Computed values

| crystal | symmetry | functional | remark | result |
|---|---|---|---|---|
| RbCo2CrCl8 (rubidium cobalt chromium chloride) | R-3 | r2SCAN+U+rVV10 | - | magnetic Curie temperature 45 K; TMF 79 K; paramagnetic Curie–Weiss temperature -72 K; spin-wave bandwidth 20 meV; spin stiffness D 75 meV Å²; Aex 0.31 pJ/m |
| Rb2MgNp2Se6 (rubidium magnesium neptunium selenide) | C2/m | r2SCAN+rVV10 shifted to the HSE06 gap | - | calculated E_onset − Eg 0.10 eV; direct absorption onset at α = 10 μm⁻¹ 3.09 eV; direct-transition absorption coefficient α(589 nm) 0.00 per μm; ideal solar conversion efficiency of a 0.5 micron thick PV cell without phonon-assisted absorption 9.8 % |
| LuB2C2 | P4/mbm | r²SCAN | metallic, and in good metals electrons carry most of the heat | Wiedemann–Franz estimate of κe at room temperature 38 W m⁻¹ K⁻¹; K/μ 1.50; longitudinal acoustic velocity 6.94 km/s; speed of sound (transverse waves) 4.12 km/s; Debye velocity 4.57 km/s; Debye temperature (ΘD) 638 K; κL,min 1.9 W m⁻¹ K⁻¹ |
| Fe-1212 (Sr2YCu2FeO7) | Ima2 | r2SCAN+U | - | volume 13.0 Å3/atom |